First-principles data

compound & system & method & remark & isotropic component of the ⁶⁹Ga hyperfine coupling tensor [MHz] & smallest-magnitude principal value of the ⁶⁹Ga hyperfine tensor [MHz] & ⁶⁹Ga hyperfine principal value (intermediate in magnitude) [MHz] & principal ⁶⁹Ga HFCC (largest in magnitude) [MHz] \\
\hline
InGaZnO$_{4}$ in a low-density amorphous state at 5.24 g/cm³ & Ga atom (neighbours O at 1.81, 1.83, 1.85 and 1.88 Å; nearest metal Ga at 3.15 Å; 4.76 Å from the defect) at an O vacancy holding one H (charge 0; as H on metal; the missing O was bonded to 2 Ga and 1 Zn; nearest metals Zn at 1.6 Å, Ga at 1.9 Å, Ga at 2.7 Å, Zn at 2.8 Å and Zn at 3.6 Å) & LAK on r2SCAN geometries & not checked against measurements; a learned potential made the glass; the isotropic part lacks core polarization; this form is never the stable one in HSE06 & 54.1 & 50.9 & 51.5 & 59.9 \\
amorphous In-Ga-O with In:Ga = 1:5 & Ga atom (neighbours O at 1.85, 1.91, 1.92, 1.93 and 2.11 Å; nearest metal Ga at 2.82 Å; 4.23 Å from the defect) at an O vacancy (charge +1; the missing O was bonded to 1 In and 2 Ga; nearest metals In at 2.1 Å, Ga at 2.2 Å, Ga at 2.4 Å, Ga at 2.8 Å and Ga at 2.8 Å) & r2SCAN & not checked against measurements; a learned potential made the glass; this method's Ga and In couplings were 30 to 70% too small in two measured radicals; the isotropic part lacks core polarization; this form is never the stable one in HSE06 & 50.6 & 49.0 & 49.3 & 53.4 \\